DFT results

Within r²SCAN+rVV10, the sodium tin bromide NaSnBr3 (#161) is found to have a density of 3.91 g/cm³ and a cohesive energy of 3.00 eV/atom. the bismuth iron oxide Bi2FeO5 (#1) was studied in r²SCAN+U+rVV10, where its theoretical least direct gap equals 1.54 eV. InGa3S6 (P-31m) was studied in r²SCAN+rVV10, where its density equals 3.97 g/cm³, its energy above competing phases equals 27 meV/atom and its cohesive energy equals 3.80 eV/atom. intermetallic Ca3MgFe4Sn12 (#131) was studied in DFT-r2SCAN, where its net magnetic moment equals 0.00 μB per atom.